First-principles data

With PBE, we obtain for Rh6PbAs4 (space group P-6m2) a formation energy of -0.40 eV/atom.